First-principles data

Q: What does DFT-r2SCAN give for W substituting for Ru at the Σ5 (210)[001] symmetric tilt grain boundary in RuAl with the CsCl structure (substituting for Ru 2.8 Å from the boundary plane, one solute atom per 1.19 nm²) (remark: not checked against measurements)?
A: The solute segregation energy, referenced to a substitutional site in bulk RuAl (negative values favour segregation) is -0.79 eV.